{"formula": "the gas-phase dissociative ionization e⁻ + AlHMeCl → AlHCl + CH3⁺ + 2 e⁻", "xc": "r2SCAN-D4//ωB97X-D3(BJ)", "remark": "not checked against measurements", "thermochemical onset at 0 K [eV]": 13.40}
{"formula": "the gas-phase dissociative electron attachment e⁻ + RuO(OH) → RuO + OH⁻", "xc": "PBE0-D3(BJ)//ωB97X-D3(BJ)", "remark": "not checked against measurements; a ground state's spin is unsure", "thermochemical onset at 0 K [eV]": 1.97}
{"formula": "gas-phase ion-pair dissociation e⁻ + SO₂F → SO₂⁺ + F⁻ + e⁻", "xc": "PBE0-D3(BJ)//ωB97X-D3(BJ)", "remark": "not checked against measurements", "thermochemical onset at 0 K [eV]": 10.98}
{"formula": "InBr⁺ + Br + 2e⁻ channel in electron ionization of gaseous InBr₂", "xc": "PBE0-D3(BJ)//ωB97X-D3(BJ)", "remark": "not checked against measurements", "thermochemical onset at 0 K [eV]": 10.68}
{"formula": "dissociative ionization of gaseous SiCl₄ into SiCl₃ + Cl⁺ + 2 e⁻ by electron impact", "xc": "CCSD(T)//ωB97X-D3(BJ)", "remark": "not checked against measurements", "thermochemical onset at 0 K [eV]": 17.59}
{"formula": "dissociative ionization of gaseous GaClI₂ into GaI₂ + Cl⁺ + 2 e⁻ by electron impact", "xc": "r2SCAN-D4//ωB97X-D3(BJ)", "remark": "not checked against measurements", "thermochemical onset at 0 K [eV]": 16.95}
{"formula": "reaction AsH(SiH₃)(g) + e⁻ → AsH⁺(g) + SiH₃(g) + 2e⁻", "xc": "ωB97M-V//ωB97X-D3(BJ)", "remark": "not checked against measurements", "thermochemical onset at 0 K [eV]": 12.05}
{"formula": "the gas-phase ion-pair formation e⁻ + CF3COF → CF2CFO⁺ + F⁻ + e⁻", "case": "parent molecule: trifluoroacetyl fluoride", "xc": "CCSD(T)//ωB97X-D3(BJ)", "remark": "not checked against measurements", "thermochemical onset at 0 K [eV]": 11.18}
{"formula": "gas-phase DEA reaction ZrH₂Cl₂ + e⁻ → ZrHCl₂⁻ + H", "xc": "B2GP-PLYP-D3(BJ)//ωB97X-D3(BJ)", "remark": "not checked against measurements; a ground state's spin is unsure", "thermochemical onset at 0 K [eV]": 1.70}
{"formula": "reaction ZnClI(g) + e⁻ → ZnI(g) + Cl⁻(g)", "xc": "PBE0-D3(BJ)//ωB97X-D3(BJ)", "remark": "not checked against measurements", "thermochemical onset at 0 K [eV]": 0.72}
{"formula": "the gas-phase ion-pair formation e⁻ + IrCl(PF3)2 → IrCl(PF3)⁻ + PF3⁺ + e⁻", "xc": "B2GP-PLYP-D3(BJ)//ωB97X-D3(BJ)", "remark": "not checked against measurements; includes a large, rough spin-orbit shift", "thermochemical onset at 0 K [eV]": 10.59}
{"formula": "gas-phase dissociative ionization e⁻ + MoMeF3 → MoMeF2 + F⁺ + 2 e⁻", "xc": "r2SCAN-D4//ωB97X-D3(BJ)", "remark": "not checked against measurements", "thermochemical onset at 0 K [eV]": 22.75}